Task: estimate the r2SCAN shifted to the HSE06 gap result for monoclinic LiCd4F10 (space group C2/m).
Answer: long-wavelength index of refraction 1.62, optical dielectric constant 2.61, refractive index at 589 nm 1.65, birefringence Δn at long wavelengths 0.186, Δn at 589 nm 0.241 and Abbe value 20

Q: What does r2SCAN+U give for monoclinic Mn6(P3O10)(P2O7)2 (space group P21/m)?
A: The per-atom electron population of the occupied Mn(3d) states is 5.1, the centroid of the occupied Mn 3d PDOS (EF = 0) is -2.65 eV, the per-atom electron population of the occupied P(3p) states is 1.1, the centroid of the occupied P 3p PDOS (EF = 0) is -6.72 eV, the per-atom electron population of the occupied O(2p) states is 5.0 and the centroid of the occupied O 2p PDOS (EF = 0) is -4.44 eV.

Task: estimate the r2SCAN+rVV10 result for monoclinic K2HgReCl8 (space group P2/m).
Answer: electron effective mass 2.80 m_0

Task: estimate the r2SCAN result for hexagonal Y3PdIn3Si2 (space group P-62m).
Answer: DOS at EF 0.42 per eV per atom